According to r2SCAN+rVV10, an unsupported (001) nanosheet comprising 6 cationic layers of orthorhombic Pca21-ZrO2 (polar axis c, 1×2 cell, with 2 × (OH⁻ added on the positive face and H⁺ added on the negative face), doped with 2 Sc for Zr and 1 O vacancy per 53 Å² cell, dopants in the middle layers) (remark: not checked against measurements; the doped film is only metastable; includes a lasting rearrangement of the host; includes a rearrangement of a face) has a Sc substitution energy, bixbyite-structure Sc2O3 consumed and monoclinic ZrO2 produced of 0.210 eV per Sc.

At the r2SCAN+rVV10 level, a slab model of the monoclinic Hf0.5Zr0.5O2 (-111) surface (P21/c, free-standing, 6 cation layers) (Hf and Zr in alternate planes, bare, doped with 2 Sc for Hf and 1 O vacancy per 44 Å² cell, dopants in the second cation layer) (remark: not checked against measurements; includes a move of the O vacancy to the surface) shows a Sc substitution energy, bixbyite-structure Sc2O3 consumed and monoclinic HfO2 produced of 0.426 eV per Sc and a doping-induced change in the vacuum level difference (dopant-side surface minus opposite surface) of -0.66 eV.